Computed values

r2SCAN+U run on Fe2B2O5 (No. 2) finished: bulk modulus = 130 GPa